Calculated properties

* Nb3In(110) (space group P4/mmm), d_slab = 12.0 Å: DFT-r2SCAN density of states within about 0.2 eV of the Fermi level 0.823 states/eV per atom
* Ta2W (space group P-3m1), (10-10) surface, 7.9 Å film: TM density of states within about 0.2 eV of the Fermi level 1.228 states/eV per atom
* NiAg2Zn5 (space group I4/mmm), (100) surface, 8.0 Å film: GAM (remark: doubtful) density of states within about 0.2 eV of the Fermi level 0.293 states/eV per atom
* LaPt3Al2 (space group Cmcm), (110) surface, 6.3 Å film: DFT-HSE06 density of states within about 0.2 eV of the Fermi level 0.493 states/eV per atom
* fluorite-type TiH2(111), d_slab = 7.6 Å: DFT-r2SCAN (remark: doubtful: the average over energy may be far from the value at the Fermi level itself, and can even change the other way) density of states within about 0.2 eV of the Fermi level 0.635 states/eV per atom
* ScHfP2(11-20) (space group R-3m), d_slab = 12.9 Å: DFT-PBEsol density of states within about 0.2 eV of the Fermi level 0.438 states/eV per atom
* AgAl3(010) (space group Pmmn), d_slab = 6.0 Å: optB88-vdW (remark: doubtful) density of states within about 0.2 eV of the Fermi level 0.490 states/eV per atom
* ZrTiPd(001) (space group P4/nmm), d_slab = 10.5 Å: DFT-r2SCAN density of states within about 0.2 eV of the Fermi level 1.834 states/eV per atom